{"formula": "C20H14O10Zn", "sg": "P-1", "xc": "r2SCAN+rVV10", "elastic tensor component C45 [GPa]": -5.2, "elastic tensor component C46 [GPa]": -1.8, "elastic tensor component C56 [GPa]": 3.8}